Simulation summary

## Cd5Hg2ZnS8 (Cm), neutral point defect Zn_Hg (site 2 of 2), 48-atom simulation cell, with respect to the elemental phases
PET-OMat-S (machine-learned potential) results
formation energy: -1.28 eV

## PdNi5Se8 (I-4m2), neutral Ni vacancy (4-fold site), 28-atom cell, from the pure elements
PET-OMat-S (machine-learned potential) results
formation energy: 0.60 eV